Simulation summary

At the r²SCAN level, Mn2CuAs2O8 (P-1) shows a largest local magnetic moment (spin contribution) of 4.302 μ_B. At the rVV10 level, Sn-site Ca in 4H-tin disulfide (P6_3mc) (1 in 8) (remark: doubtful) shows a total spin moment per cell of 0.921 μ_B and a largest local magnetic moment (spin contribution) of 0.106 μ_B. According to rVV10, a sheet of triclinic Re2SSeTe2 (P-1) (3 layers) has a cleaving energy of 0.5 J m⁻². According to r2SCAN+D4+SOC, Te-site Bi in orthorhombic InTeS (Cmcm) (1 in 12) (remark: doubtful: it includes the strain energy of another functional's geometry) has a substitution energy E_sub of 0.4 eV. According to HSEsol, a (110)-oriented surface of cubic NdN (neodymium nitride) (Fm-3m) (3.5 Å film) has a total magnetic moment per atom of 1.5 μB/atom. According to HSE, a (11-20)-oriented surface of trigonal MgSnCoF6 (P312) (8.0 Å film) has a total magnetic moment per atom of 0.3 μB/atom. At the rVV10 level, a sheet of orthorhombic CuGeO3 (Pmma) (2 layers) (remark: not the ground state) shows a ⟨dNN⟩ of 1.824 Å, a thickness d from the bottommost to the topmost atom of 11.23 Å and an average spacing between neighboring layers of 4.974 Å. According to r²SCAN, the (100) surface of BaMn2Bi2 (I4/mmm) (4.5 Å film) (remark: not the ground state) has a N(E) within ~0.2 eV of EF of 0.615 states/eV per atom, a spin polarisation in the vicinity of the Fermi level of -23.64 % and a largest local magnetic moment (spin contribution) of 3.889 μ_B. According to HSE, Ru substituting for Fe in Ni3Fe (P63/mmc) (1 in 6) (remark: doubtful: it includes the strain energy of another functional's geometry) has a substitution energy E_sub of 0.6 eV. At the HSE level, monoclinic Ga3B5N4As4 (Cm) (remark: doubtful) shows a N(E) within ~0.4 eV of EF of 0.092 states/eV per atom. At the B3LYP level, Sn-site Bi in rhombohedral Rb2Sn2O3 (R-3m) (25% Bi) (remark: doubtful: the moment doesn't fit the electron count, so bands are partly filled on this k-mesh) shows a calculated largest energy gap near the Fermi level of 1.206 eV, a calculated energy gap between occupied and unoccupied states of 0.000 eV, a total spin moment per cell of 0.556 μ_B and a largest local magnetic moment (spin contribution) of 0.103 μ_B. At the WC level, orthorhombic RbKMn2Cl6 (Cmmm) (remark: doubtful: it includes the strain energy of another functional's geometry) shows a ΔH_mix relative to KMnCl3 (P4/mbm) and RbMnCl3 (P4/mbm) of 2.016 meV atom⁻¹.